Simulation summary

| compound | space group | method | remark | calculated energy band gap [eV] |
|---|---|---|---|---|
| Tl2TbBiS4 | P2/m | HSE06 hybrid DFT | 4f levels left out | 1.30 |
| Ba₄BiAsBr₂ | P2/m | HSE06 hybrid DFT | - | 1.26 |
| LiAlP₄O₁₂ | Pbcn | HSE06 hybrid DFT | - | 7.91 |
| C₇H₈Br₃N | P2₁/c | HSE06 hybrid DFT | - | 3.38 |
| AgMnS₂ | C2/m | r2SCAN meta-GGA | - | 0.00 |
| PrPdAl | P6̄2m | r2SCAN meta-GGA | 4f levels left out | 0.00 |
| C4H6Cl2CuN2O2 | Pc | HSE06 hybrid DFT | - | 3.38 |
| AgAsSeO₆ | P312 | HSE06 hybrid DFT | - | 2.03 |